GaAs, Zn_{Ga}–Ga_{As} center, charge 0, spin 1/2, about Cs symmetry, nucleus: Ga with 3 As at 2.42 to 2.47 Å and 1 Ga at 2.50 Å, 2.5 Å from the atom with the most spin, mean of 2 alike; PBEsol on HSE06 geometries (remark: probably depends on the cell's size; the isotropic part lacks core polarization); isotropic ⁶⁹Ga hyperfine coupling a 154 MHz; axial ⁶⁹Ga hyperfine coupling b (A∥ = a + 2b) 28.8 MHz
Ge, N_{Ge}–Al_{Ge} center, at the measured lattice, charge 0, C3v symmetry, local vibrational mode: the 4th highest of 4; DFT (r2SCAN); share of the mode's kinetic energy (on a Ge 2.13 Å from the defect's N, the 2nd highest in share of 3 such) 0.04; share of the mode's kinetic energy (on a Ge 2.13 Å from the defect's N, the 3rd highest in share of 3 such) 0.04; angle of the motion from a ⟨111⟩ direction (for the defect's Al) 0 degrees
Si, Fᵢ–Sn_{Si} center, net spin moment: 0 μB for charge +1, 1 μB for charge 0, metastable defect configuration for charge +1; DFT (r2SCAN) (remark: it has rearranged away from the named sites; one charge is never the lowest (negative U); the pair isn't bound at some charges; such values missed their lab check); relaxation energy (charge +1, from the geometry of charge 0) 0.08 eV; Huang Rhys factor (charge +1, from the geometry of charge 0) 7.9; effective phonon energy (charge +1, along the +1/0 configuration coordinate) 10 meV; effective phonon energy (charge 0, along the +1/0 configuration coordinate) 9 meV; emission width at 0 K (hole capture at charge 0) 0.07 eV
indium gallium oxide (amorphous, 1 In per 1 Ga), O atom (bonded to 3 In and 1 Ga; to 3 In without the defect; 2.46 Å from the defect) at interstitial H (charge -1; as H on metal; nearest metals Ga at 1.5 Å, Ga at 1.7 Å, Ga at 2.9 Å, In at 3.0 Å and In at 3.3 Å); DFT (r2SCAN) (remark: not checked against measurements; a learned potential made the glass; usually not the lowest form at this charge; without the cell's charged background, about 0.2 eV higher per unit of positive charge; with the core hole its sign may differ); initial-state O 1s binding-energy shift (relative to its element's mean in the defect-free film) -0.88 eV; initial-state O 1s binding-energy shift (relative to the same atom without the defect) 0.31 eV
α-Al₂O₃ [R-3c], Ge_{Al}–Ge_{Al} center, charge -1, spin 1/2, about C1 symmetry, nucleus: O with 2 Al at 1.80 to 1.92 Å and 2 Ge at 1.90 to 2.15 Å, 1.9 Å from the atom with the most spin; DD-PBE0 on HSE06 geometries (remark: this charge is never the stable one); isotropic ¹⁷O hyperfine coupling a -32.0 MHz; axial ¹⁷O hyperfine coupling b (A∥ = a + 2b) -10.4 MHz; quadrupole coupling eQVzz/h of ¹⁷O 4.23 MHz; net spin on the atom (in its Voronoi cell) 0.058 electrons
polar Pca2_1 Hf₀.₅Zr₀.₅O₂(001) slab between the Ta faces of two TaN(111) electrodes shorted together, 8 cation planes thick, ordered alloy, rock-salt TaN strained to fit the film, abrupt single-domain model, polarization counted from cubic fluorite, with 1/2 H added for each outermost cation at its top interface, polarized toward the top interface, at the interface that the polarization points toward; r2SCAN+rVV10 (remark: not checked against measurements; an electrode reconstructed); greatest height of the film's O beyond its outermost cations 1.72 Å
AlN, P_{Al} defect, net spin moment: 1 μB for charge +1, 0 μB for charge 0, metastable defect configuration for charge 0; DD-r2SCAN (remark: one charge is never the lowest (negative U)); mass-weighted displacement ΔQ between the charge states (+1/0) 4.26 amu^½ Å; largest displacement of an atom between the charge states (+1/0) 0.61 Å
amorphous Ga-Zn oxide (Ga:Zn = 1:2), O atom (bonded to 2 Ga and 2 Zn at 1.88 to 2.11 Å), defect-free, quenched sample 4; HSE06 on r2SCAN geometries (remark: such values missed their lab check; a learned potential made the glass); quadrupole coupling C_Q of ¹⁷O -3.40 MHz
gaseous SePhCl, name: chloro(phenyl)selenium; binary-encounter-Bethe (BEB) theory on Hartree-Fock orbitals with an ωB97M-V threshold (remark: not checked against measurements); electron-impact ionization rate coefficient (Maxwellian electrons, kT = 2 eV) 7.7e-16 m³/s; electron-impact ionization rate coefficient (Maxwellian electrons, kT = 3 eV) 5.3e-15 m³/s; electron-impact ionization rate coefficient (Maxwellian electrons, kT = 5 eV) 3e-14 m³/s; electron-impact ionization rate coefficient (Maxwellian electrons, kT = 10 eV) 1.4e-13 m³/s
C-type Y₂O₃, Si_{Y}–Ca_{Y} center, lowest formation energy configuration for each q; DFT (r2SCAN) (remark: not checked against measurements); lowest principal value of the elastic dipole (positive if it expands the crystal) (charge 0) -12.4 eV; middle principal value of the elastic dipole (positive if it expands the crystal) (charge 0) -9.6 eV; highest principal value of the elastic dipole (positive if it expands the crystal) (charge 0) -6.9 eV
beta-Ga₂O₃, As_{O} defect, 4i Wyckoff site, 3 Ga neighbours, mean distance 1.87 Å, most favourable growth conditions, Δμ_As = 0 eV and Δμ_O = -2.88 eV relative to the elemental phases; r2SCAN with HSE06 band edges (remark: an unsure finite-size correction; not checked against measurements); formation energy with Fermi level at valence band top (charge +7) -7.49 eV
CdTe, Moᵢ defect; hybrid DFT (HSE06) (remark: a lower state may be missing; spin-orbit coupling matters here, and is left out; less sure for a partly filled d or f shell; this method missed its lab check); transition level above valence band (+2/+1) 0.59 eV; transition level below conduction band (+2/+1) 0.98 eV